## hydroxylated m-ZrO2(-111) at a bridging OH coverage of 4.5 nm⁻², surface Zr atom (bonded to 6 O, and to N of the adsorbate; 1.4 Å below the adsorbate-free surface's top heavy atom; one of 2 alike) beside intact adsorbed Hf(NEtMe)4, 0.75 nm⁻² coverage
HSE06 ΔSCF on r²SCAN+rVV10 geometries results
remark: its lab check passed, but had no case like this; its calibration, in a metal, may not carry over; at best metastable, as a reacted form is lower; a bond of the surface opens; less sure for a transition metal in a compound
Zr 3d5/2 core ionization energy (relative to the vacuum level of the surface with no adsorbate, calibrated using one experimental peak): 186.14 eV